With DFT-r2SCAN, we obtain for the (100) surface of LaMgAl3C2N2 (C2/m) an adsorption energy of whole CH4 in r2SCAN of -0.18 eV.
With RPBE, we obtain for Mn5RuN2 (010) (Cmmm) (slab: large) an adsorption energy of H by RPBE of -0.11 eV, an adsorption energy of N by RPBE of -0.70 eV and an adsorption energy of H less that of N by RPBE of 0.59 eV.
With DFT-r2SCAN, we obtain for ScMnP (P-62m) a volume of 15.4 Å³/atom.
Calculations on ZnTa2O6 (P321) with DFT-r2SCAN yield a net moment of 0.00 μB/atom.
With DFT-HSE06, we obtain for AgSc15O15(SeO3)7(SeO4) (P1) a calculated band gap with spin-orbit coupling of 3.27 eV.
Calculations on B2 CoAl with DFT-PBEsol yield a density of 6.34 g/cm³, an energy above competing phases of -108 meV/atom and a states at Fermi level of 0.35 per eV per atom. Measurements on it find a density of 6.04 g/cm³ (cubic, theoretical density).
With DFT-r2SCAN, we obtain for Ca2MgWO6 (010) (P2_1/c) (against: GaN) (remark: about 1.7 eV less on a face of like energy) a semilocal ionisation energy of 7.30 eV and a semilocal electron affinity of 3.41 eV.
With DFT-r2SCAN, we obtain for YAlO3 (Ia-3) a net moment of 0.00 μB/atom.